Calculated properties

Pd3NiCu2 (space group P4/mmm, #123)
functional: PET-OMat-S (machine-learned potential)
formation energy: -0.06 eV/atom

Cr2Rh3Zn (space group P4/mmm)
functional: vdW-DF-C09
remark: doubtful: it includes the strain energy of another functional's geometry
formation energy: -0.06 eV/atom

Ca2CdAsBi (space group Cmc21)
functional: HSE06
formation energy: -0.91 eV/atom

Hf3Co6B3Si2Ge (space group Fmm2, #42)
functional: PET-OMat-S (machine-learned potential)
formation energy: -0.62 eV/atom

GdPd4In (space group F-43m, #216)
functional: HSE06
remark: doubtful: it includes the strain energy of another functional's geometry
formation energy: -0.79 eV/atom

Ta2WS6 (space group C2/m, #12)
functional: r2SCAN+D3(BJ)
formation energy: -1.09 eV/atom

Ta2Mn3Au (space group P63/mmc)
functional: r2SCAN
remark: doubtful: a missing or small moment may come from starting with too little spin, or none
formation energy: 0.11 eV/atom

vacancy-ordered double perovskite Cs2TeBr6 (space group Fm-3m)
functional: PBEsol
formation energy: -1.26 eV/atom

SrMg5Se6 (space group C2/m, #12)
functional: HSE06
formation energy: -1.50 eV/atom

Hf3Zr2S6Te4 (space group Cm), sheet, 1 layer
functional: BEEF-vdW
remark: doubtful: it includes the strain energy of another functional's geometry
formation energy: -1.24 eV/atom

orthorhombic CaGe2O5
functional: optB86b-vdW
remark: doubtful: it includes the strain energy of another functional's geometry
formation energy: -2.27 eV/atom

K4AgCl5 (space group I4, #79)
functional: r2SCAN+D3(BJ)
remark: doubtful: it includes the strain energy of another functional's geometry
formation energy: -1.92 eV/atom

ZnHg2In3P3S3 (space group Cm)
functional: WC
remark: doubtful: it includes the strain energy of another functional's geometry
formation energy: -0.41 eV/atom

Ga5NAs4 (space group Imm2)
functional: r2SCAN+SOC
remark: doubtful: it includes the strain energy of another functional's geometry
formation energy: -0.35 eV/atom

Al12Si (space group Im-3, #204)
functional: rev-vdW-DF2
remark: doubtful: it includes the strain energy of another functional's geometry
formation energy: 0.09 eV/atom

VCr3 (space group Cmcm, #63)
functional: HSE06
remark: doubtful: it includes the strain energy of another functional's geometry
formation energy: 0.70 eV/atom

Ag2B2SSe3 (space group P1)
functional: TPSS
remark: doubtful: it includes the strain energy of another functional's geometry
formation energy: -0.07 eV/atom

Mg2Al3InTe8 (space group Pm, #6)
functional: WC
remark: doubtful: it includes the strain energy of another functional's geometry
formation energy: -0.47 eV/atom

Sr4Al2InPbBi8 (space group Pmm2, #25)
functional: PBEsol
formation energy: -0.41 eV/atom

GaAlAsSb (space group Pmm2, #25)
functional: MACE-MPA-0 (machine-learned potential)
formation energy: -0.28 eV/atom

Cu4AlGa3Te8 (space group C2, #5)
functional: SevenNet-0 (machine-learned potential)
formation energy: -0.32 eV/atom

Sn2Si3Ge (space group P21, #4)
functional: MACE-MPA-0 (machine-learned potential)
formation energy: 0.24 eV/atom

Ti2GeN (space group R-3m, #166)
functional: PBEsol
formation energy: -1.28 eV/atom

TiAuCu2 (space group Fm-3m)
functional: PBEsol
formation energy: -0.21 eV/atom

V4ZnGeC2 (space group P-6m2)
functional: PBEsol
formation energy: -0.50 eV/atom

Co4Ni (space group C2/m, #12)
functional: PBEsol
formation energy: 0.01 eV/atom

SnSi (space group P21)
functional: r2SCAN
formation energy: 0.27 eV/atom

Fr2NaLi3P2 (space group Pm, #6)
functional: PBEsol
formation energy: -0.42 eV/atom

Ga4Se4TeS (space group Pmm2, #25)
functional: r2SCAN
formation energy: -0.66 eV/atom

La2AsBi (space group R-3m, #166)
functional: PET-OMat-S (machine-learned potential)
formation energy: -1.28 eV/atom

TaPtSe2Te2 (space group Pm, #6)
functional: rev-vdW-DF2
formation energy: -0.40 eV/atom

ZrNb3C3 (space group R3m, #160)
functional: r2SCAN+SOC
remark: doubtful: it includes the strain energy of another functional's geometry
formation energy: -0.66 eV/atom